* tetragonal La2FeGaC (P4/mmm, No. 123): HISS calculated band gap 0.00 eV
* triclinic C7H8O2Te (P-1, No. 2): MACE-MPA-0+D3(BJ) (machine-learned potential) (remark: doubtful: it relaxed to a cell whose proportions differ from the given one's by over 8%) volume 12.0 Å³ per atom
* tetragonal Ni2CuIn (P4/mmm, No. 123): PET-OMat-S (machine-learned potential) elastic constant C44 87.66 GPa, Poisson's ratio (Hill average) 0.308, longitudinal speed of sound in a polycrystal 4.932 km/s, transverse speed of sound in a polycrystal 2.595 km/s, elastic Debye temperature 364.7 K
* trigonal Sr2SeI2 (P-3m1, No. 164): r2SCAN+D3(BJ) electron effective mass 0.55 electron masses
* trigonal Nb2W4C3N3 (P3m1, No. 156): DFT-r2SCAN volume 10.6 Å³ per atom
* trigonal Sb4S3Se2Te (P3m1, No. 156), +1.5% [1-100] uniaxial strain: GW (G₀W₀@HSE06) calculated smallest direct gap 0.811 eV
* triclinic Sr4Ca4Mg3Ag (P1, No. 1): vdW-DF-C09 calculated band gap 0.00 eV
* monoclinic Cd2SnGeP2Bi2 (C2, No. 5): DFT-PBEsol (remark: without LO-TO splitting) highest zone-center phonon 310 cm⁻¹
* tetragonal CSe2 (P42/mnm, No. 136), at a pressure of 6 GPa: SCAN+rVV10 volume 21.5 Å³ per atom
* orthorhombic Ag2GeSiTe4 (Aem2, No. 39): DFT-PBEsol volume 31.0 Å³ per atom
* Ni5Cu2Au2 (Immm), +2% biaxial strain in the (001) plane: PBEsol+DMFT largest lasting moment of a d shell in the paramagnet 0.359 μB, largest instantaneous moment of a d shell 1.022 μB, mass enhancement of the quasiparticles 2.484
* monoclinic Sc4BiTeSeS (P2/m, No. 10): DFT-PBEsol volume 21.6 Å³ per atom
* NbTiN (P4/nmm): DFT-PBEsol volume 12.7 Å³ per atom
* trigonal RuCoCu2Al6 (P3m1, No. 156): WC density of states within about 0.2 eV of the Fermi level 0.349 states/eV per atom
* orthorhombic Ti2TaAlIr4Ru8 (Fmm2, No. 42): DFT-r2SCAN formation energy -0.36 eV per atom
* monoclinic Hf2VWNi2Si6 (Cm, No. 8): SevenNet-0 (machine-learned potential) (remark: doubtful: it relaxed to a cell whose proportions differ from the given one's by over 8%) volume 14.8 Å³ per atom
* MgAgCl3 (P-31m): AK13 (remark: doubtful) hole mass (harmonic mean over directions) 2.783 m_e
* monoclinic C2H6Mg (P21/c, No. 14): DFT (LDA) (remark: doubtful: it includes the strain energy of another functional's geometry) formation energy -0.16 eV per atom
* C6FI2N3O6 (C2): HSE06+D3(BJ) (remark: doubtful) electron effective mass 4.21 electron masses
* trigonal Ga2AlBP3Sb (P3m1, No. 156), biaxial ε_∥ = -0.75%, (0001) plane: DFT-HSE06 density of states within about 0.2 eV of the Fermi level 0.107 states/eV per atom
* h-TiAl2, +6.75% shear, axes [001] and [010]: DFT-HSE06 calculated band gap 0.00 eV
* tetragonal BaCu2O2 (I41/amd, No. 141), at the lattice parameters of SrCu2O2: DFT-PBEsol calculated smallest direct gap 1.118 eV
* CaGa2Bi2 (P63/mmc): DFT-r2SCAN bulk modulus 42 GPa
* orthorhombic Eu2Co3RuSi4 (C222, No. 21), +1% [010] uniaxial strain: DFT-PBEsol magnetic moment 1.36 μB per atom